Computed values

Task: estimate the B2GP-PLYP-D3(BJ)//ωB97X-D3(BJ) result for the gas-phase dissociation SiMe2(SiH3) → SiMe2 + SiH3 (remark: not checked against measurements).
Answer: energy required to break the bond at T = 0 K 2.32 eV